DFT results

Cs2AuH (R-3m) was studied in MS1 (remark: doubtful), where its directionally averaged hole effective mass (harmonic mean) equals 0.840 m_0.

Within rev-vdW-DF2, Ti₂CuB₂ (Cmmm) is found to have a density of states within about 0.2 eV of the Fermi energy of 0.429 states/eV per atom.